First-principles data

With HSE06 ΔSCF on r2SCAN+rVV10 geometries, we obtain for an O atom (bonded to C, and to Zr of the surface) of intact adsorbed CF3COOH on bare (-111) surface of monoclinic ZrO2 (surface coverage 0.75 nm⁻²) (remark: not checked against measurements; at best metastable, as a reacted form is lower; a bond of the surface opens) an O 1s BE shift (reference: O attached to C in CF3COOH vapor) of -3.05 eV.
Calculations on an O vacancy near the SiO2/Si0.75Ge0.25(001) interface, with Si0.75Ge0.25 strained to Si (0.9 Å into the Si0.75Ge0.25 from interface 1, total charge 0, reaction: Si-Si + HCl → Si-Cl + H-Si) with HISS (remark: one path at one site in one model; not checked against measurements) yield a ΔE = E_final − E_initial of -1.25 eV.
With TASK, we obtain for a Ge vacancy near the SiO2/strained Si0.5Ge0.5(001) interface (in-plane lattice parameter of Si) (3.7 Å from interface 1 on the Si0.5Ge0.5 side, at a site with 1 Ge and 3 Si nearest neighbours) (remark: one site in one model; shallow levels aren't counted) an equilibrium trap charge state with the Fermi level at Ev of Si0.5Ge0.5 of 0.00 e and a stable charge state at the CBM of Si0.5Ge0.5 of -2 e.
Calculations on N on C's site near the interface of nitrided SiO2 on the polar faces of 4H-SiC (3.8 Å deep on the 4H-SiC side of interface 1, nitrided SiO2/Si-face 4H-SiC(0001)) with hybrid DFT (HSE06) (remark: one site in one model; one charge is only metastable; this method missed its lab check) yield a thermodynamic transition level ε(+1/0) relative to the 4H-SiC valence band maximum of 3.39 eV and a thermodynamic transition level ε(+1/-1) relative to the 4H-SiC valence band maximum of 3.25 eV.
With hybrid DFT (HSE06), we obtain for interstitial Mn inside the layer in free-standing monolayer 2H-MoSe2 (remark: the same atoms are lower as another defect; a hybrid suits the metal reservoir poorly; not checked against measurements) an E_form of the neutral defect relative to bulk α-Mn of 3.36 eV.
Calculations on the reaction SiH4* → SiH3* + H* on Si-terminated IrSi(011) (axes b < a < c) precovered with 5.7 F per nm² (lateral cell area: 1.57 nm²) with harmonic transition-state theory on rev-vdW-DF2 (remark: this method missed its lab check on clean surfaces' barriers; the surface itself rearranges; an adsorbed state may be short-lived; the layer rearranges into a lower form than its reference; the layer has a lower arrangement that the search missed; the saddle has no imaginary mode on a rigid slab; may be too fast, as any rise to the separated fragments isn't counted) yield a common logarithm of the rate constant of the back reaction in s⁻¹ per site, at 300 °C and unit coverages of 4.0.
Calculations on the 12 O atoms (those within 4 Å of the defect) at an O vacancy (charge +2; the missing O was bonded to 2 In and 1 Ga; nearest metals Ga at 2.1 Å, In at 2.2 Å, In at 2.3 Å, In at 3.2 Å and Zn at 3.3 Å) in non-crystalline In–Ga–Zn oxide with [In]:[Ga]:[Zn] = 3:1:1 with DFT (r2SCAN) (remark: not checked against measurements; a learned potential made the glass; includes a lasting rearrangement of the glass; without the cell's charged background, about 0.2 eV higher per unit of positive charge) yield a mean initial-state ΔEB(O 1s) relative to the same atoms with no defect of 0.05 eV.
Calculations on the aqueous scission of the germanium–silicon bond in Ge(OH)3-SiH3 (a molecular model for SiGe) by HF in the presence of H3O⁺ (associative route in 1 M pre-associated etchant with 3 extra explicit solvent waters) with B3LYP-D4/C-PCM (remark: this method missed its lab check; ωB97M-V's barriers for Ge and SiGe are far above those from measured etch rates) yield a ΔG at 25 °C from the lower to the upper of the two points defining the ωB97M-V barrier of 209.3 kJ/mol.
With binary-encounter-Bethe (BEB) theory on G0W0 levels//ωB97X-D3(BJ), we obtain for gaseous Ag(allyl) (name: (allyl)silver) (remark: not checked against measurements) a k_ion (Maxwellian electrons, kBT = 2 eV) of 8.8e-16 m³/s, a k_ion (Maxwellian electrons, kBT = 3 eV) of 5.1e-15 m³/s, a k_ion (Maxwellian electrons, kBT = 5 eV) of 2.6e-14 m³/s and a k_ion (Maxwellian electrons, kBT = 10 eV) of 1.2e-13 m³/s.
Calculations on the [Rh(CH3N5)(OH)(H2O)4]2+ cation in aqueous media (octahedral, singlet, ligand bound by 1 ring N, protonated at ring N; ligand, in any protonation state: 5-aminotetrazolate) with B3LYP-D4/C-PCM with 12 explicit outer waters yield a Rh–N(ligand ring) bond length (mean) of 2.009 Å, a mean bond length ⟨Rh–OH⟩ of 2.009 Å, a mean Rh–O(aqua) distance of 2.075 Å, a number of solute–outer water hydrogen bonds with the solute as donor of 11 and a number of hydrogen bonds accepted from outer-sphere water molecules of 3.
Calculations on dissolved Bi in IrO2 (P42/mnm) (rich limits set by the pure elements or spontaneous vacancies, ignoring other compounds) with DFT (r2SCAN) (remark: this method missed its lab check) yield an equilibrium Ea for Ir-vacancy-assisted diffusion from the ground-state site, Ir-rich of 8.41 eV and an equilibrium activation energy for diffusion by the Ir vacancy mechanism, relative to its most stable site (O-rich limit) of 5.55 eV.
Calculations on O_N–H_i in β-Si3N4 (N sublattice position coordinated by 3 Si atoms, mean separation 1.73 Å, total spin magnetization 0 μB (charge state +2), 1 μB (charge state +1)) with DD-r2SCAN (remark: one charge is never the lowest (negative U); the pair isn't bound at some charges; such values missed their lab check) yield a luminescence band width at 0 K for capture of a hole by the defect with charge +1 of 0.63 eV.
Calculations on Ag on C's site in C (Fd-3m) (net spin 1 μB at charge +2 and 2 μB at charge +1) with DFT (r2SCAN) (remark: the spin is unsure; the carrier changes its orbital on the way; such barriers missed their lab check, and real ones can be far lower) yield a Marcus barrier for valence-band hole capture by the +1 charge state of 0.00 eV.
With r2SCAN on HSE06 geometries, we obtain for Mg_Ti–H_i in antiferrodistortive SrTiO3 (charge 0, spin 1/2, about C1 symmetry, nucleus: Sr with 12 O at 2.61 to 2.92 Å, 2.81 Å from the atom with the most spin) (remark: this charge is never the stable one; some of the distortion may be the host's own) a nuclear quadrupole coupling constant of ⁸⁷Sr of 15.5 MHz and a N↑ − N↓ in the atom's Voronoi cell of -0.002 electrons.
Calculations on an In atom (neighbours O at 2.09, 2.17, 2.19, 2.21, 2.25 and 2.30 Å; nearest metal In at 3.12 Å; 2.39 Å from the defect) at interstitial H (charge +1; as a hydroxyl; nearest metals In at 2.4 Å, In at 2.6 Å, In at 2.7 Å, In at 2.8 Å and In at 3.1 Å) in amorphous In-Ga-Zn oxide (In:Ga:Zn = 10:1:1) with LAK on r2SCAN geometries (remark: such values missed their lab check, which had only other elements; a learned potential made the glass) yield a ¹¹⁵In NMR quadrupolar coupling parameter C_Q of 116 MHz and an electric-field-gradient (EFG) asymmetry η of 0.22.
With hybrid DFT (HSE06), we obtain for F_O–Y_Hf in monoclinic HfO2 (P2_1/c, monoclinic) (charge -1, spin 1/2, on the O site with 3 Hf at a mean 2.08 Å, about C1 symmetry, nucleus: F with 2 Hf at 2.16 to 2.22 Å, 1 Y at 2.24 Å and 1 O at 2.47 Å, part of the defect, 2.16 Å from the atom with the most spin) a N↑ − N↓ in the atom's Voronoi cell of 0.010 electrons and an integrated p spin density inside the atomic PAW sphere of 0.001 electrons.
With DFT (r2SCAN), we obtain for Cu_i in zinc-blende Si0.5Ge0.5 (ordered-alloy cell, N↑ − N↓ equivalent to 0 μB with defect charge +1 and 1 μB with defect charge 0) (remark: such energies were too low in their lab check) a vertical transition energy for radiative electron capture, initial charge state +1 of 0.20 eV, a vertical defect-to-conduction-band transition energy, initial charge 0 of 0.23 eV, a vertical PL energy, valence band hole captured by the defect at q = 0 of 0.55 eV and a vertical hole photoionization energy of the defect in charge state +1 of 0.58 eV.
With DFT (r2SCAN), we obtain for an O atom (neighbours Ga at 1.85 Å (which has 4 O), Zn at 1.94 Å (4 O), In at 2.24 Å (5 O); 2.51 Å from the defect) at an O vacancy with one H 2.8 Å away (charge -1; as H on metal; the missing O was bonded to 4 In; the metals nearest to the vacant site are In at 1.7 Å, In at 2.0 Å, In at 2.2 Å, In at 2.4 Å and Ga at 3.4 Å) in amorphous In-Ga-Zn oxide (In:Ga:Zn = 3:2:1) (remark: such values missed their lab check; a learned potential made the glass; it may ionize in a larger cell; metals trap two of the electrons, and in HSE06 such forms are almost never as stable as charge +1) a ¹⁷O quadrupolar coupling constant C_Q of 5.78 MHz and an electric-field-gradient (EFG) asymmetry η of 0.57.
Calculations on an ordered monolayer of the carboxylic acid C7HF5O2 (R-COOH → RCOO* + ½ H2, R = pentafluorophenyl) on bare Ir(111) (2.62 molecules per nm², 1 per cell) with rev-vdW-DF2 (remark: not checked against measurements) yield a bare-surface work function Φ0 of 5.78 eV.
Calculations on an N atom (bonded to 1 Si at 1.78 Å and 3 Ga at 2.00 to 2.01 Å; bonded to the added Si; 1.5 Å into the GaN from the interface at the Ga face (0001) of GaN) at a Ga dangling bond (backed by three N) with Si in place of the Ga (charge +1; spin moment 1 μB; 1.0 Å into the GaN from the interface at the Ga face (0001) of GaN) in a stack of Al2SiO5 on GaN(0001) with r2SCAN ΔSCF on HSE06 geometries (remark: atoms' shifts narrowly missed their lab check; one small model of the interface; the mean of any spin-split line) yield a defect-induced shift in the N 1s binding energy of the same atom of 1.00 eV.
With HSE06 on r2SCAN geometries, we obtain for an O atom (bonded to 2 In and 1 Zn; to 3 In and 1 Zn without the defect; 3.25 Å from the defect) at interstitial H (charge +1; as a hydroxyl; nearest metals Zn at 2.5 Å, In at 2.7 Å, Zn at 3.0 Å, Zn at 3.1 Å and Ga at 3.4 Å) in a-InGaZnO4 at a low density of 5.24 g/cm³ (remark: such values missed their lab check; a learned potential made the glass; includes a lasting rearrangement of the glass) a ¹⁷O quadrupolar coupling constant C_Q of 4.51 MHz.
With transition-state theory on HSE06-D3(BJ)//r2SCAN+rVV10, we obtain for the reaction O-Si(SiCl3)(OH)2* + H2O → O-Si(OH)3* + SiHCl3 (co-reactant's ligand exchange; following O-H* + Si2Cl6 → O-Si(SiCl3)Cl2* + HCl and then O-Si(SiCl3)Cl2* + H2O → O-Si(SiCl3)Cl(OH)* + HCl and then O-Si(SiCl3)Cl(OH)* + H2O → O-Si(SiCl3)(OH)2* + HCl; the grafted Si is bonded to one O of the surface; SiCl3 = trichlorosilyl) on α-cristobalite SiO2(101) with 4.9 single silanols per nm² (1.63 nm² cell) (remark: r2SCAN+rVV10 missed its lab check on barriers; a higher saddle may lie on the way) a log10(r/s⁻¹) per free site from the gas at 1 Torr and 100 °C of -4.6, a log10(r/s⁻¹) per free site from the gas at 1 Torr and 200 °C of -3.4, a log10(r/s⁻¹) per free site from the gas at 1 Torr and 300 °C of -2.6, a log10(r/s⁻¹) per free site from the gas at 1 Torr and 400 °C of -2.1, a base-10 log of the elementary-step rate constant, in s⁻¹, from the adsorbed initial state at 100 °C of -3.7 and a base-10 log of the elementary-step rate constant, in s⁻¹, from the adsorbed initial state at 200 °C of -0.6.
Calculations on a substitutional F impurity at the C site paired with a substitutional vanadium impurity at the Si site in 4H-SiC (4H polytype, charge +2, spin 1, on the hexagonal site of C and the quasi-cubic site of Si, about C1 symmetry, nucleus: Si with 4 C at 1.86 to 1.89 Å, 3.09 Å from the atom with the most spin) with r2SCAN on HSE06 geometries (remark: the isotropic part lacks core polarization) yield a ²⁹Si Fermi contact term of -17.4 MHz and an anisotropic HF interaction constant b for ²⁹Si (defined by A∥ = a + 2b) of -1.11 MHz.
Calculations on the aqueous cleavage of the B-N bond of B(NH2)2-NHB(NH2)2 (a cluster model of boron nitride) by H3PO4 (3 further explicit waters, etchant at 1 mol/L, associative path) with ωB97M-V/C-PCM//B3LYP-D4 (remark: this method missed its lab check; the change with temperature is unreliable; probably overstates the barrier, as another protonated group would leave first) yield a base-10 logarithm of the per-bond Eyring rate in s⁻¹ at 80 °C and an etchant concentration of 1 mol L⁻¹ of 6.5 and a base-10 logarithm of the per-bond Eyring rate in s⁻¹ at 160 °C and an etchant concentration of 1 mol L⁻¹ of 5.5.
Calculations on an F atom (bonded to Ti, and to Ru of the surface; one of 2 alike) of intact adsorbed TiF4 on Ru(0001) with a quarter monolayer of atomic oxygen adsorbed at hcp hollows in a (2×2) arrangement (surface coverage 0.99 nm⁻²) with r2SCAN ΔSCF on r2SCAN+rVV10 geometries (remark: its lab check passed, but had no case like this; a bond of the surface opens) yield a F 1s binding energy (referenced to the Fermi level, calibrated to one measured line) of 683.75 eV.
Calculations on interstitial Cu atom in the vicinity of the a-HfO2/a-In3GaZn2O8 interface (in amorphous In3GaZn2O8, 0.5 Å from interface 2, coordinated by 4 O and 1 Zn in charge state +3 and by 2 O and 1 Zn in charge state +1) with hybrid DFT (HSE06) (remark: one site in one model; one charge is only metastable; the glass itself may hold the carrier; includes a wider rearrangement of the stack) yield a thermodynamic transition level ε(+2/+1) relative to the valence band maximum of amorphous In3GaZn2O8 of 2.29 eV, a trap depth below the conduction band of amorphous In3GaZn2O8, +2/+1 transition of -0.02 eV, a thermodynamic transition level ε(+2/+1) relative to the valence band maximum of amorphous HfO2 of 2.27 eV and a trap depth below the conduction band of amorphous HfO2, +2/+1 transition of 3.28 eV.
With r2SCAN with HSE06 band edges, we obtain for Cd on B's site in BN (F-43m) (in the growth that favours it most, with chemical potentials relative to the elements of 0 eV for Cd and -1.6 eV for B) (remark: not converged with the cell's size; not checked against measurements) an E_f(q = -1, EF = E_VBM) of 12.62 eV and a ΔHf (EF = E_VBM + Eg/2) of 9.73 eV.
With DFT (r2SCAN), we obtain for Cu on Mg's site in MgZnO2 (Pmc21) (an ordered alloy) (remark: the spin is unsure) an unpaired-spin count for q = +1 of 2, an unpaired-spin count for q = 0 of 1, an unpaired-spin count for q = -1 of 0.0, a m_loc(Cu), q = +1, PAW-sphere projection of 0.89 Bohr magnetons and a m_loc(Cu), q = 0, PAW-sphere projection of 0.69 Bohr magnetons.
With r2SCAN on HSE06 geometries, we obtain for O_i–O_i in A-type La2O3 (charge -1, spin 1/2, about C1 symmetry, nucleus: O with 1 O at 1.44 Å and 4 La at 2.47 to 3.11 Å, part of the defect, 5.64 Å from the atom with the most spin) (remark: this charge is never the stable one; in a test radical the isotropic part was over 25% off the all-electron value) a ¹⁷O hyperfine coupling (Axx + Ayy + Azz)/3 of 0.02 MHz and a ¹⁷O dipolar hyperfine coupling T (A∥ = a_iso + 2T) of -0.23 MHz.
With harmonic transition-state theory on optB88-vdW//rev-vdW-DF2, we obtain for the reaction SiH3CH3* → SiH2CH3* + H* on Si-terminated PtSi(011) (axes b < a < c) precovered with 3.8 CH2CHCH2 per nm² (1.58 nm² cell) (remark: the same calculation in rev-vdW-DF2 missed its lab check on clean surfaces' barriers) a log10 of the forward rate coefficient in s⁻¹ at 200 °C of 1.5, a log10 of the forward rate coefficient in s⁻¹ at 300 °C of 3.2, a log10 of the forward rate coefficient in s⁻¹ at 400 °C of 4.4, a common logarithm of the rate constant of the back reaction in s⁻¹ per site, at 300 °C and unit coverages of -0.7 and a log10 of the probability of reaction per impinging gas molecule at 300 °C, provided the layer does not block it of -8.0.
With DD-RSH-CAM, we obtain for Pd_Hf in tetragonal HfSiO4 (I4_1/amd, tetragonal) (remark: this charge state isn't settled) a d_min(Pd–O), q = -2 of 2.18 Å, a displacement of Pd from the lattice site in charge state -2 of 0.02 Å, a d_min(Pd–O), q = -3 of 2.25 Å and a displacement of Pd from the lattice site in charge state -3 of 0.01 Å.
With DFT (r2SCAN), we obtain for C on O's site with added H near the interface of amorphous Al2O3 on amorphous InGa3Zn2O8 (1.8 Å into the amorphous InGa3Zn2O8 from interface 1) (remark: one site in one model; the passivant doesn't stay bonded at the defect; this method missed its lab check) a d(O-H), q = +7 of 1.008 Å, a harmonic O-H stretch wavenumber, charge state +7 of 2890 cm⁻¹, an O-H stretch wavenumber with anharmonic correction, charge +7 of 2392 cm⁻¹, a harmonic vibrational frequency of the O-D stretch, charge +7 of 2104 cm⁻¹ and an anharmonic O-D stretch wavenumber at charge state +7 of 1855 cm⁻¹.